Within the Bethe-Salpeter equation (on r2SCAN's bands), Sn₂OF₂ (space group P2₁/m) is found to have a binding energy of the lowest singlet exciton by the Bethe-Salpeter equation of 0.329 eV.

Within r2SCAN, KSrPd3Au (space group R3m) is found to have an energy above competing phases of -8 meV/atom and a states at Fermi level of 0.28 per eV per atom.